Simulation summary

compound, case, theory, remark, electric quadrupole coupling constant C_Q of the O-17 nucleus [MHz], electric field gradient asymmetry parameter
non-crystalline InGaZnO4 formed by cooling at 270 kelvin per picosecond, "O atom (bonded to 1 In and 2 Ga; 3.89 Å from the defect) at interstitial H (charge +1; as a hydroxyl; nearest metals Ga at 2.4 Å, Zn at 2.6 Å, Ga at 2.6 Å, In at 2.7 Å and In at 2.7 Å)", DFT-r2SCAN, such values missed their lab check; a learned potential made the glass, 5.27, 0.74